Computed values

[r²SCAN] Ge (Fd-3m) doped with 0.781 at.% substitutional P (3.4×10²⁰ cm⁻³), periodic neutral impurities, r2SCAN lattice of the undoped host, spin-orbit coupling neglected, conduction band minimum taken at the L point (remark: the same calculation in HSE06 missed its lab check; the sampled k-points may miss some valleys): optical effective mass of the electrons = 0.148 m_e, unscreened plasma energy = 1.78 eV
[LAK on r²SCAN geometries] 3C polytype of SiC (F-43m) in which bismuth substitutes for 0.926% of the carbon atoms (4.5×10²⁰ dopants per cm³), periodic dopants in charge state q = 0, undoped lattice parameters from r2SCAN, w/o SOC (remark: the same calculation in HSE06 missed its lab check; the mass is rough, as the band is strongly mixed): optical effective mass of the electrons = 0.333 m_e, unscreened plasma energy = 1.36 eV